| Formula | Space group | Case | Method | Remark | Result | experimental value |
|---|---|---|---|---|---|---|
| monoclinic NbPt$_2$Ni | C2/m, No. 12 | - | r2SCAN | - | total magnetic moment per atom 0.2 μB/atom | - |
| trigonal ordered Si$_{0.4375}$Ge$_{0.5625}$ | P3m1, No. 156 | uniaxial [0001] strain of +2.4% | GFN1-xTB (tight binding) | without LO-TO splitting | ω$_{max}$(Γ) 433 cm^-1 | - |
| tetragonal SnBr$_4$ | I$\bar{4}$2m, No. 121 | - | HSE06+D3 | - | density 3.541 g cm⁻³; ⟨d$_{NN}$⟩ 2.448 Å; unit-cell parameter a 5.984 Å; cell parameter along the c axis 11.48 Å; average Sn-site bond length (4 nearest neighbors) 2.448 Å | SnBr4 (P21/c): density = 3.7 g/cm³ (298 K) |
| Ti2ZrS5Se | P3m1 | - | rVV10 | - | density of states within about 0.2 eV of the Fermi energy 0.171 states/eV per atom | - |
| trigonal HgZnSeTe | P3m1, No. 156 | - | PBEsol | - | C$_{44}$ 14.46 GPa; ν$_H$ 0.347; polycrystalline longitudinal elastic wave velocity v$_l$ 3.200 km s⁻¹; polycrystalline transverse sound velocity 1.549 km s⁻¹; Debye characteristic temperature from elastic data 170.2 K | - |
| monoclinic Ni$_4$CuAgAl$_6$ | C2/m, No. 12 | - | SOGGA | - | formation energy -0.5 eV/atom | - |
| orthorhombic GeSi$_{11}$ | Pmm2, No. 25 | - | r2SCAN | - | volume per atom 20 A^3/atom | - |
| MgCd2ZnTe4 | R3m | - | rVV10+U | - | calculated VBM–CBM gap 0.8 eV | - |
| trigonal BaGaSb | P3m1, No. 156 | - | HSE06 | - | calculated VBM–CBM gap 0.4 eV | - |
| CsSnSb | P3m1 | - | PET-OMAD-S (machine-learned potential) | doubtful: it relaxed to a cell whose proportions differ from the given one's by over 8% | softest optical mode frequency at q = 0 (negative if unstable) 62.05 cm^-1 | - |
| cubic FeGaGe | F$\bar{4}$3m, No. 216 | - | vdW-DF3-opt2 | - | softest optical mode frequency at q = 0 (negative if unstable) 186.2 cm^-1 | - |
| rhombohedral NaMg$_4$As$_3$ | R$\bar{3}$m, No. 166 | - | PET-MAD-S 1.6 (machine-learned potential) | - | volume per atom 23 A^3/atom | - |